LAK gives SnWO5 in Pm a harmonic mean of the directional hole effective masses of 2.176 m₀.
DFT (LDA) predicts that rock-salt AgCl ((001) in-plane biaxial strain of +1%, no out-of-plane cell relaxation) has a harmonic mean of the directional hole effective masses of 0.606 m₀, a strain energy per atom of 1.588 meV/atom and an average of the two in-plane principal stresses (tension taken as positive) of 1.401 GPa.
DFT-PBE predicts that AlB2N3 in Cmc21, No. 36 (at a pressure of 16 GPa) (remark: doubtful) has a harmonic mean of the directional hole effective masses of 1.163 m₀.
PBE+D4 gives AlPO4 in P63mc (+2.4% biaxial strain in the (0001) plane, other dimensions held) (remark: doubtful) a harmonic mean of the directional hole effective masses of 1.780 m₀.